Simulation summary

The Bi_{Pb} defect in PZT 20/80 (Cmm2, No. 35) (on the 4e position, fractional coordinates 0, 0.2, -0.01) was studied in r2SCAN with HSE06 band edges (remark: further charges may be stable), where its zero phonon line (hole capture at charge 0) equals 3.00 eV, its relaxation energy (hole capture at charge 0) equals 0.63 eV, its mean phonon energy (hole capture at charge 0) equals 77 meV, its lower bound on the Huang Rhys factor (hole capture at charge 0) equals 8.2, its classical barrier to nonradiative capture (hole capture at charge 0) equals 2.20 eV and its emission peak if radiative (hole capture at charge 0) equals 2.36 eV.
C on O's site in LaOS (Cmce) was studied in r2SCAN with HSE06 band edges (remark: further charges may be stable), where its zero phonon line (hole capture at charge -2) equals 1.40 eV, its relaxation energy (hole capture at charge -2) equals 0.56 eV, its mean phonon energy (hole capture at charge -2) equals 40 meV, its lower bound on the Huang Rhys factor (hole capture at charge -2) equals 13.9, its classical barrier to nonradiative capture (hole capture at charge -2) equals 0.32 eV and its emission peak if radiative (hole capture at charge -2) equals 0.84 eV.
Within r2SCAN with HSE06 band edges, the O_{F} defect in rutile zinc(II) fluoride (P42/mnm, No. 136) (remark: further charges may be stable) is found to have a zero phonon line (hole capture at charge -1) of 3.26 eV, a relaxation energy (hole capture at charge -1) of 1.34 eV, a mean phonon energy (hole capture at charge -1) of 40 meV, a lower bound on the Huang Rhys factor (hole capture at charge -1) of 33.3, a classical barrier to nonradiative capture (hole capture at charge -1) of 0.68 eV and an emission peak if radiative (hole capture at charge -1) of 1.91 eV.
Within r2SCAN with HSE06 band edges, the F_{O} defect in Li2OHI (Pnma, No. 62) is found to have a zero phonon line (electron capture at charge 0) of 2.80 eV, a relaxation energy (electron capture at charge 0) of 1.71 eV, a mean phonon energy (electron capture at charge 0) of 47 meV, a classical barrier to nonradiative capture (electron capture at charge 0) of 0.17 eV, an emission peak if radiative (electron capture at charge 0) of 1.09 eV and an emission width at 300 K (electron capture at charge 0) of 0.79 eV.
Ta vacancy in Bi4Ta2O11 (P-1) (site 2i at 0.41 0.2 0.69) was studied in r2SCAN with HSE06 band edges, where its zero phonon line (electron capture at charge -1) equals 2.55 eV, its relaxation energy (electron capture at charge -1) equals 1.46 eV, its mean phonon energy (electron capture at charge -1) equals 98 meV, its classical barrier to nonradiative capture (electron capture at charge -1) equals 0.20 eV, its emission peak if radiative (electron capture at charge -1) equals 1.09 eV and its emission width at 300 K (electron capture at charge -1) equals 0.91 eV.
Within r2SCAN+rVV10 with HSE06 band edges, the F_{O} defect in C20H14O2 (P-1, No. 2) (remark: further charges may be stable) is found to have a zero phonon line (electron capture at charge +1) of 2.22 eV, a relaxation energy (electron capture at charge +1) of 0.20 eV, a mean phonon energy (electron capture at charge +1) of 88 meV, a classical barrier to nonradiative capture (electron capture at charge +1) of 5.16 eV, an emission peak if radiative (electron capture at charge +1) of 2.02 eV and an emission width at 300 K (electron capture at charge +1) of 0.32 eV.
The F_{O} defect in Ta2O9Te2 (P21/c, No. 14) (on the 4e position, fractional coordinates 0.28, 0.07, 0.91) was studied in r2SCAN with HSE06 band edges (remark: further charges may be stable), where its zero phonon line (hole capture at charge 0) equals 3.40 eV, its relaxation energy (hole capture at charge 0) equals 1.64 eV, its mean phonon energy (hole capture at charge 0) equals 47 meV, its classical barrier to nonradiative capture (hole capture at charge 0) equals 0.47 eV, its emission peak if radiative (hole capture at charge 0) equals 1.76 eV and its emission width at 300 K (hole capture at charge 0) equals 0.77 eV.
The V_{Sr} defect in double perovskite strontium aluminum niobate was studied in r2SCAN with HSE06 band edges (remark: further charges may be stable), where its zero phonon line (electron capture at charge -1) equals 4.02 eV, its relaxation energy (electron capture at charge -1) equals 1.23 eV, its mean phonon energy (electron capture at charge -1) equals 61 meV, its lower bound on the Huang Rhys factor (electron capture at charge -1) equals 20.0, its classical barrier to nonradiative capture (electron capture at charge -1) equals 1.59 eV and its emission peak if radiative (electron capture at charge -1) equals 2.80 eV.